Relaxed structures from a DFT study of Au on Ga's site at the Ga core of the 90° Shockley partial in GaAs (F-43m)

They can include metastable forms and reference structures, such as a clean host or a free molecule. Learned potentials proposed many of the starting structures, and made any amorphous part.

The defect in the dipole's cell (As288AuGa287), relaxed in r2SCAN:
576
Lattice="19.6274 -19.6999 0.0151 21.968 19.6999 -0.0305 0 0 16.0337" pbc="T T T"
As 20.44 -16.826 0.011
Ga 22.733 -15.997 0.014
As 15.681 -13.535 0.012
As 22.626 -13.539 0.009
Ga 18.004 -12.713 0.013
Ga 24.907 -12.675 0.004
As 10.98 -10.254 0.022
As 17.97 -10.253 0.009
As 24.878 -10.231 0.001
Ga 20.29 -9.436 0.007
As 20.325 -6.977 0.006
As 27.2 -6.98 0
Ga 22.641 -6.151 0.003
Ga 29.505 -6.197 0.02
Ga 8.615 -6.1 0.016
Ga 15.701 -6.148 0.001
As 15.824 -3.691 -0.002
As 22.762 -3.691 0
As 29.563 -3.739 0.013
As 8.54 -3.636 0.013
Ga 3.828 -2.863 0.017
Ga 18.182 -2.876 0
Ga 25.081 -2.858 -0.006
As 18.51 -0.43 0.001
Ga 1.128 0.417 0.02
Ga 8.106 0.457 0.044
As 35.446 2.825 0.004
As 21.124 2.87 -0.004
As 14.218 2.957 0.006
Ga 16.55 3.689 0.003
Ga 23.459 3.711 -0.006
Ga 37.76 3.708 -0.011
As 16.664 6.141 0.007
As 30.598 6.106 0.031
As 23.573 6.166 -0.002
Ga 18.966 6.962 -0.001
Ga 25.906 6.982 0.002
Ga 32.937 6.958 0
As 12.133 9.413 -0.009
As 19.007 9.417 0.004
As 25.948 9.443 -0.001
Ga 14.427 10.205 0.029
Ga 21.307 10.254 -0.005
Ga 28.276 10.271 0.011
As 21.28 12.713 -0.009
As 28.261 12.738 -0.005
Ga 16.689 13.462 -0.008
Ga 23.586 13.542 -0.011
As 23.486 15.999 -0.021
Ga 18.854 16.797 -0.019
As 3.478 -0.412 0.078
Ga 30.583 3.621 0.086
As 14.405 12.644 0.07
Ga 31.874 -3.014 0.216
Ga 13.836 0.541 0.18
As 32.432 -0.625 0.725
Au 11.559 0.422 1.424
As 34.726 -0.617 1.742
As 12.221 -3.576 1.861
As 28.789 -0.472 1.948
Ga 24.318 0.43 1.931
As 16.987 -16.818 2.011
Ga 19.293 -15.987 2.015
As 19.173 -13.535 2.012
As 26.047 -13.5 1.99
Ga 14.473 -12.749 2.017
Ga 21.479 -12.716 2.011
As 14.467 -10.268 2.011
As 21.441 -10.26 2.008
As 28.301 -10.242 1.991
Ga 30.613 -9.504 2.003
Ga 9.815 -9.391 2.03
Ga 16.802 -9.438 2.015
Ga 23.741 -9.43 2.008
As 30.606 -7.076 2.009
As 16.84 -6.97 2.019
As 23.769 -6.978 2.005
As 9.828 -6.901 2.019
Ga 19.177 -6.156 2.011
Ga 26.072 -6.167 2.002
Ga 12.174 -6.054 1.953
As 5.053 -3.656 2.028
As 19.303 -3.695 2.014
As 26.165 -3.711 1.998
Ga 35.108 -3.036 2.008
Ga 21.639 -2.859 2
Ga 28.47 -2.929 2.013
Ga 14.642 -2.835 1.974
As 21.962 -0.41 1.98
Ga 4.711 0.429 2.047
Ga 17.423 0.414 2.002
Ga 39.283 0.43 1.97
As 4.249 2.872 2
As 10.879 2.91 1.957
As 17.676 2.863 2.002
As 24.626 2.877 1.986
Ga 34.155 3.573 2.008
Ga 19.99 3.695 1.996
Ga 27.001 3.673 1.997
Ga 6.501 3.757 1.972
Ga 13.103 3.784 2.02
As 20.11 6.149 2.002
As 27.082 6.142 2
As 34.1 6.073 1.995
As 13.249 6.212 2.009
Ga 29.431 6.946 2.041
Ga 8.7 7.029 1.95
Ga 15.548 6.969 2.014
Ga 22.421 6.987 2.001
As 15.573 9.409 2.027
As 22.468 9.446 2.001
As 29.46 9.432 2.015
Ga 17.862 10.233 2.008
Ga 24.785 10.276 2.001
As 17.832 12.683 2.007
As 24.77 12.738 1.995
Ga 20.117 13.521 1.996
Ga 27.092 13.581 2.002
As 20.011 15.975 1.983
Ga 22.293 16.815 1.98
As 21.972 19.272 1.981
Ga 32.891 -6.302 2.116
Ga 7.383 -2.773 2.061
As 15.095 -0.406 2.053
As 31.706 2.774 2.138
As 32.856 -3.87 2.24
As 7.125 -0.311 2.162
Ga 31.034 0.399 2.453
As 11.822 -0.4 3.798
As 38.083 -0.431 3.912
Ga 27.643 0.409 3.901
Ga 35.698 0.415 3.879
Ga 9.841 3.867 3.928
As 20.445 -16.826 4.016
Ga 22.738 -15.997 4.021
As 15.678 -13.547 4.015
As 22.621 -13.545 4.015
Ga 18.001 -12.722 4.014
Ga 24.911 -12.718 4.009
As 10.98 -10.265 4.027
As 17.973 -10.263 4.012
As 24.864 -10.271 4.009
Ga 27.156 -9.468 4.001
Ga 13.306 -9.395 4.007
Ga 20.291 -9.443 4.011
As 20.328 -6.985 4.009
As 27.156 -7.035 4.007
As 13.324 -6.909 3.988
Ga 29.467 -6.331 4.012
Ga 22.64 -6.152 4.006
Ga 15.678 -6.115 4.019
Ga 8.678 -6 4.031
As 29.46 -3.915 4.002
As 36.241 -3.768 4.031
As 22.759 -3.696 4.001
As 15.769 -3.646 4.021
As 8.714 -3.495 4.039
Ga 3.8 -2.871 4.015
Ga 18.149 -2.855 4.011
Ga 25.072 -2.87 3.997
Ga 11.213 -2.764 3.956
As 3.48 -0.415 3.999
As 18.478 -0.408 4.045
As 25.342 -0.417 3.97
Ga 1.153 0.421 3.985
Ga 20.839 0.422 4.003
As 28.143 2.832 4.024
As 14.267 2.873 3.977
As 21.132 2.872 3.996
As 35.417 2.856 3.996
As 7.572 3.015 4.006
Ga 16.559 3.685 4.01
Ga 23.469 3.704 3.991
Ga 37.757 3.696 3.977
As 16.67 6.138 4.015
As 23.584 6.165 3.998
As 9.823 6.285 3.968
Ga 32.939 6.943 4.009
Ga 12.125 7.024 4.005
Ga 18.97 6.96 4.008
Ga 25.917 6.989 4.001
As 19.007 9.413 4.008
As 12.127 9.451 4.012
As 25.966 9.459 4.001
Ga 14.436 10.195 4.039
Ga 21.305 10.252 4.005
Ga 28.298 10.302 4.011
As 21.275 12.708 4
As 28.31 12.786 4.001
Ga 16.69 13.481 4.019
Ga 23.578 13.536 3.996
As 23.468 15.99 3.985
Ga 18.856 16.817 3.98
Ga 14.069 0.412 4.117
Ga 30.566 3.613 4.133
As 30.592 6.099 4.073
As 14.424 12.624 4.079
Ga 31.67 -3.041 4.244
Ga 8.114 0.629 4.28
As 31.154 -0.637 4.772
Ga 10.33 0.616 5.37
As 28.849 -0.618 5.761
As 34.782 -0.48 5.928
Ga 39.262 0.417 5.924
As 10.918 2.956 5.909
As 16.962 -16.829 6.015
Ga 19.275 -16 6.018
As 19.162 -13.545 6.02
As 26.036 -13.496 6.032
Ga 14.511 -12.709 6.019
Ga 21.47 -12.725 6.019
As 21.431 -10.268 6.017
As 14.487 -10.243 6.006
As 28.298 -10.234 6.014
Ga 30.606 -9.479 6.033
Ga 9.816 -9.398 6.031
Ga 16.817 -9.429 6.014
Ga 23.731 -9.44 6.01
As 16.856 -6.968 6.006
As 23.754 -6.989 6.012
As 30.603 -7.048 6.041
As 9.831 -6.909 6.031
Ga 19.188 -6.153 6.01
Ga 26.057 -6.194 6.011
Ga 12.184 -6.079 6.025
As 5.005 -3.697 6.015
As 19.313 -3.697 6.001
As 26.126 -3.748 6.01
As 12.243 -3.603 6.029
Ga 28.426 -3.022 5.986
Ga 21.647 -2.861 6.004
Ga 35.083 -2.944 6.019
Ga 7.311 -2.807 6.011
As 21.968 -0.412 6.001
Ga 24.29 0.443 5.988
As 4.228 2.877 6.019
As 17.691 2.864 6.012
As 24.607 2.886 6.004
Ga 13.211 3.722 5.986
Ga 20.004 3.69 6.004
Ga 26.966 3.701 5.999
Ga 34.235 3.689 6.039
Ga 6.488 3.762 6.024
As 20.117 6.148 6.009
As 13.247 6.171 5.994
As 27.069 6.161 6.013
As 34.154 6.15 6.012
Ga 8.692 7.033 5.983
Ga 15.545 6.961 6.02
Ga 22.427 6.978 6.004
Ga 29.415 6.972 6.049
As 15.572 9.403 6.04
As 22.466 9.436 6.007
As 29.454 9.448 6.023
Ga 17.866 10.221 6.012
Ga 24.782 10.259 6.005
As 17.841 12.668 6.011
As 24.754 12.718 6
Ga 20.119 13.53 6.002
Ga 27.07 13.549 5.998
As 20.012 15.988 5.989
Ga 22.296 16.826 5.988
As 21.99 19.285 5.956
Ga 32.899 -6.289 6.093
Ga 14.645 -2.793 6.06
As 6.766 -0.394 6.071
Ga 4.484 0.415 6.051
Ga 17.352 0.416 6.082
As 32.87 -3.855 6.173
As 14.985 -0.347 6.222
As 31.906 2.825 6.153
Ga 32.554 0.444 6.46
As 10.181 -0.392 7.65
Ga 10.819 -2.78 7.912
As 25.494 -0.413 7.934
Ga 27.89 0.422 7.896
Ga 35.94 0.389 7.883
Ga 9.866 3.783 7.934
As 20.426 -16.828 8.027
Ga 22.714 -15.995 8.027
As 15.682 -13.539 8.027
As 22.618 -13.538 8.026
Ga 18.004 -12.715 8.028
Ga 24.897 -12.671 8.018
As 10.981 -10.258 8.039
As 17.972 -10.255 8.023
As 24.873 -10.227 8.019
Ga 13.319 -9.434 8.02
Ga 20.291 -9.436 8.022
Ga 27.173 -9.416 8.013
As 13.366 -6.967 7.999
As 20.326 -6.976 8.02
As 27.197 -6.972 8.02
Ga 15.71 -6.151 8.018
Ga 29.504 -6.195 8.037
Ga 8.598 -6.118 8.033
Ga 22.641 -6.148 8.018
As 36.233 -3.794 8.006
As 8.506 -3.662 8.031
As 15.841 -3.696 8.011
As 22.762 -3.687 8.013
As 29.563 -3.737 8.03
Ga 3.814 -2.867 8.03
Ga 18.197 -2.874 8.016
Ga 25.08 -2.855 8.008
As 18.557 -0.431 8.02
As 38.24 -0.436 7.967
Ga 1.11 0.414 8.035
Ga 20.865 0.424 8.003
As 35.447 2.824 8.021
As 7.623 2.885 8.002
As 21.136 2.873 8.013
As 28.176 2.861 7.982
As 14.359 3.008 8.01
Ga 23.465 3.712 8.01
Ga 37.761 3.705 8.005
Ga 16.638 3.756 8.016
As 30.597 6.105 8.048
As 9.83 6.218 7.97
As 16.707 6.189 8.023
As 23.576 6.165 8.015
Ga 12.129 6.985 7.996
Ga 18.999 6.994 8.016
Ga 25.906 6.979 8.019
Ga 32.937 6.955 8.017
As 12.129 9.416 8.007
As 19.022 9.439 8.02
As 25.945 9.439 8.016
Ga 14.426 10.206 8.044
Ga 21.318 10.266 8.011
Ga 28.271 10.261 8.028
As 21.282 12.72 8.008
As 28.248 12.725 8.011
Ga 16.689 13.464 8.008
Ga 23.585 13.544 8.005
As 23.477 15.998 7.996
Ga 18.856 16.799 7.997
As 3.449 -0.417 8.087
Ga 7.896 0.403 8.068
Ga 30.581 3.62 8.102
As 14.405 12.646 8.086
Ga 31.875 -3.014 8.233
Ga 13.899 0.623 8.265
As 32.434 -0.625 8.742
Ga 11.653 0.614 9.279
As 34.729 -0.617 9.759
As 12.248 -3.582 9.862
As 10.961 2.929 9.915
As 16.984 -16.82 10.031
Ga 19.289 -15.988 10.036
As 19.17 -13.536 10.031
As 26.037 -13.497 10.004
Ga 14.475 -12.757 10.034
Ga 21.475 -12.715 10.029
As 14.472 -10.279 10.027
As 21.438 -10.259 10.025
As 28.298 -10.243 10.007
Ga 30.61 -9.504 10.02
Ga 9.817 -9.393 10.046
Ga 16.806 -9.445 10.03
Ga 23.737 -9.427 10.025
As 30.604 -7.076 10.026
As 16.849 -6.978 10.033
As 23.767 -6.974 10.022
As 9.832 -6.902 10.031
Ga 19.183 -6.158 10.028
Ga 26.069 -6.161 10.02
Ga 12.184 -6.063 9.958
As 5.028 -3.672 10.043
As 19.314 -3.697 10.03
As 26.162 -3.705 10.015
Ga 35.109 -3.036 10.026
Ga 21.647 -2.857 10.017
Ga 28.468 -2.927 10.03
Ga 14.688 -2.816 9.986
As 28.786 -0.47 9.964
As 21.975 -0.408 10.004
Ga 17.504 0.411 10.036
Ga 24.326 0.432 9.952
Ga 39.287 0.429 9.994
As 4.229 2.872 10.014
As 17.71 2.868 10.02
As 24.627 2.878 10.007
Ga 34.155 3.571 10.026
Ga 20.012 3.7 10.02
Ga 27.001 3.674 10.016
Ga 6.478 3.762 9.97
Ga 13.201 3.819 9.983
As 27.082 6.142 10.018
As 34.1 6.07 10.012
As 13.263 6.239 10.02
As 20.122 6.154 10.02
Ga 8.692 7.026 9.962
Ga 15.566 6.984 10.027
Ga 22.429 6.989 10.02
As 15.578 9.42 10.044
As 22.469 9.446 10.019
As 29.461 9.431 10.032
Ga 17.868 10.24 10.026
Ga 24.784 10.272 10.019
As 17.833 12.688 10.025
As 24.762 12.732 10.013
Ga 20.119 13.524 10.015
Ga 27.081 13.569 10.019
As 20.011 15.978 10.002
Ga 22.292 16.817 10
As 21.979 19.275 10.011
Ga 32.891 -6.302 10.134
Ga 7.348 -2.797 10.076
As 15.219 -0.404 10.056
Ga 4.637 0.423 10.077
Ga 29.432 6.945 10.059
As 7.01 -0.346 10.199
As 31.705 2.773 10.155
As 32.856 -3.871 10.258
Ga 31.032 0.399 10.469
As 11.784 -0.38 11.574
Ga 11.2 -2.762 11.918
As 38.083 -0.431 11.933
Ga 27.644 0.41 11.922
Ga 35.698 0.414 11.898
Ga 9.837 3.824 11.934
As 20.445 -16.826 12.039
Ga 22.737 -15.997 12.042
As 15.678 -13.549 12.035
As 22.618 -13.545 12.034
Ga 18.001 -12.723 12.034
Ga 24.907 -12.716 12.026
As 10.982 -10.266 12.043
As 17.973 -10.265 12.032
As 24.862 -10.269 12.025
Ga 27.155 -9.465 12.015
Ga 13.309 -9.403 12.019
Ga 20.291 -9.443 12.03
As 20.329 -6.985 12.029
As 27.154 -7.032 12.022
As 13.333 -6.919 11.991
Ga 29.466 -6.33 12.03
Ga 22.64 -6.151 12.026
Ga 15.688 -6.126 12.03
Ga 8.68 -6.004 12.041
As 29.46 -3.915 12.018
As 15.792 -3.66 12.028
As 22.76 -3.695 12.021
As 8.709 -3.495 12.041
Ga 3.798 -2.873 12.04
Ga 18.167 -2.858 12.028
Ga 25.072 -2.868 12.018
As 25.344 -0.415 11.994
Ga 1.153 0.42 12.027
Ga 14.057 0.398 12.026
Ga 20.866 0.421 12.04
As 28.143 2.833 12.043
As 14.273 2.869 11.972
As 21.137 2.873 12.026
As 35.416 2.856 12.014
As 7.557 3.012 11.997
Ga 16.566 3.682 12.014
Ga 23.472 3.706 12.016
Ga 37.757 3.695 11.998
As 16.672 6.137 12.029
As 23.586 6.166 12.02
As 9.833 6.252 11.956
Ga 32.939 6.942 12.026
Ga 12.128 7.019 12.02
Ga 18.971 6.96 12.022
Ga 25.918 6.99 12.02
As 12.124 9.447 12.028
As 19.008 9.413 12.025
As 25.967 9.46 12.019
Ga 21.305 10.251 12.023
Ga 28.3 10.303 12.027
As 21.275 12.707 12.019
As 28.31 12.787 12.016
Ga 16.689 13.48 12.037
Ga 23.578 13.535 12.015
As 23.467 15.99 12.006
Ga 18.856 16.816 12
As 36.24 -3.769 12.05
As 3.482 -0.416 12.06
As 18.518 -0.413 12.084
As 30.593 6.098 12.091
Ga 14.435 10.192 12.057
As 14.422 12.622 12.097
Ga 8.063 0.621 12.245
Ga 30.566 3.613 12.151
Ga 31.67 -3.042 12.26
As 31.154 -0.637 12.787
Ga 10.328 0.651 13.178
As 28.851 -0.618 13.78
As 34.779 -0.481 13.944
Ga 39.259 0.418 13.948
As 10.892 2.948 13.924
As 16.964 -16.828 14.036
Ga 19.278 -15.999 14.04
As 19.163 -13.544 14.041
As 26.043 -13.493 14.043
Ga 14.51 -12.706 14.038
Ga 21.471 -12.725 14.04
As 21.432 -10.269 14.037
As 14.485 -10.24 14.025
As 28.302 -10.242 14.018
Ga 9.817 -9.396 14.047
Ga 16.817 -9.429 14.033
Ga 23.732 -9.441 14.029
As 16.855 -6.969 14.027
As 23.755 -6.991 14.031
As 9.833 -6.905 14.043
Ga 19.187 -6.155 14.031
Ga 26.058 -6.196 14.029
Ga 12.187 -6.082 14.013
As 5.02 -3.689 14.033
As 19.314 -3.699 14.026
As 26.126 -3.75 14.029
As 12.253 -3.604 13.993
Ga 28.426 -3.023 14.004
Ga 21.649 -2.863 14.027
Ga 35.081 -2.945 14.036
Ga 7.333 -2.804 14.031
As 21.977 -0.416 14.037
Ga 24.297 0.443 14.017
As 4.245 2.878 14.035
As 17.66 2.858 14.034
As 24.61 2.887 14.027
Ga 13.179 3.71 13.963
Ga 19.986 3.685 14.027
Ga 26.968 3.702 14.02
Ga 6.504 3.767 14.036
As 20.107 6.143 14.028
As 13.241 6.16 14.009
As 27.071 6.162 14.032
As 34.154 6.151 14.029
Ga 8.703 7.021 13.98
Ga 15.538 6.951 14.033
Ga 22.421 6.976 14.023
As 22.465 9.435 14.025
As 29.455 9.451 14.04
Ga 17.862 10.215 14.03
Ga 24.782 10.261 14.023
As 17.84 12.663 14.029
As 24.759 12.721 14.017
Ga 20.118 13.527 14.021
Ga 27.078 13.555 14.015
As 20.012 15.985 14.008
Ga 22.297 16.824 14.009
As 21.986 19.284 13.987
Ga 30.608 -9.481 14.05
As 30.603 -7.051 14.057
Ga 32.899 -6.29 14.111
Ga 14.648 -2.83 14.051
As 6.854 -0.382 14.134
Ga 4.544 0.421 14.096
Ga 17.323 0.414 14.079
Ga 34.235 3.689 14.056
Ga 29.416 6.974 14.067
As 15.569 9.394 14.058
As 32.868 -3.856 14.19
As 14.919 -0.378 14.164
As 31.906 2.825 14.17
Ga 32.552 0.444 14.476
As 10.449 -0.373 15.448
Ga 10.874 -2.773 15.896
Ga 27.895 0.421 15.915
Ga 35.934 0.39 15.9
Ga 13.315 -9.42 16.035
Ga 27.179 -9.426 16.024
As 13.353 -6.949 16.014
As 36.231 -3.796 16.023
As 25.501 -0.416 15.956
As 38.231 -0.438 15.983
Ga 20.836 0.422 16.019
As 7.643 2.905 16.017
As 28.18 2.86 16
Ga 9.882 3.806 15.998
As 9.832 6.235 15.976
Ga 12.132 6.981 16.018
